With DD-PBE0 on HSE06 geometries, we obtain for a vacancy of Ge next to interstitial F in diamond-cubic Ge (Fd-3m) (at the measured lattice, charge -1, spin 1, about Cs symmetry, nucleus: Ge with 4 Ge at 2.45 to 2.53 Å, 4.39 Å from the atom with the most spin, mean of 2 alike) (remark: the ground state is unsure; probably depends on the cell's size; the isotropic part lacks core polarization) an isotropic ⁷³Ge hyperfine coupling a of -14.6 MHz and an axial ⁷³Ge hyperfine coupling b (A∥ = a + 2b) of -1.14 MHz.